r2SCAN meta-GGA run on Na5Os3O12 (P31m) finished: density of states at the Fermi energy including spin-orbit interaction = 0.20 per eV per atom, SOC-corrected cohesive energy = 4.61 eV atom⁻¹
r2SCAN+rVV10 run on Y5Rh2Te2 (Cmce) finished: density of states at the Fermi energy including spin-orbit interaction = 0.49 per eV per atom
r2SCAN meta-GGA run on Y3Mg3PtGa2 (P-62m) finished: density of states at the Fermi energy including spin-orbit interaction = 0.56 per eV per atom
r2SCAN meta-GGA run on Sc7C2Sb3 (Cmmm) finished: density of states at the Fermi energy including spin-orbit interaction = 0.44 per eV per atom
r2SCAN meta-GGA run on Ca5PuS6 (C2/m) finished: density of states at the Fermi energy including spin-orbit interaction = 0.43 per eV per atom
r2SCAN meta-GGA run on TaNbNi2B2 (Amm2) finished: density of states at the Fermi energy including spin-orbit interaction = 0.37 per eV per atom, SOC-corrected cohesive energy = 6.51 eV atom⁻¹
r2SCAN meta-GGA run on Ti2Ir3Pt3 (Pmmm) finished: density of states at the Fermi energy including spin-orbit interaction = 0.43 per eV per atom, SOC-corrected cohesive energy = 6.33 eV atom⁻¹
r2SCAN meta-GGA run on TaMn4Rh (F-43m) finished: density of states at the Fermi energy including spin-orbit interaction = 0.56 per eV per atom, SOC-corrected cohesive energy = 4.34 eV atom⁻¹
r2SCAN+rVV10 run on Ba2Pt4InBi3 (P-4m2) finished: density of states at the Fermi energy including spin-orbit interaction = 0.58 per eV per atom
r2SCAN+rVV10 run on bismuth antimonide (R-3m) finished: density of states at the Fermi energy including spin-orbit interaction = 0.06 per eV per atom
r2SCAN meta-GGA run on Ca2NiRh3Sn4 (P-4m2) finished: density of states at the Fermi energy including spin-orbit interaction = 0.69 per eV per atom
r2SCAN meta-GGA run on AgPdTe2 (Pmma) finished: density of states at the Fermi energy including spin-orbit interaction = 0.50 per eV per atom